DFT results

| crystal | space group | theory | result |
|---|---|---|---|
| TlLuS₂ | R3̄m | hybrid DFT (HSE06) | calculated smallest direct gap 3.25 eV |
| LiAlSn₂P₄ | I4̄ | r²SCANh | calculated smallest direct gap 2.11 eV; crystal density 3.60 g/cm^3; E_hull (compound itself excluded from the hull) 13 meV/atom |